Calculations on LaTh3N4 [Cmmm] (element: Th) with r2SCAN, harmonic yield an RMS displacement of Th along one axis at 298 K (r2SCAN) of 0.06 angstrom.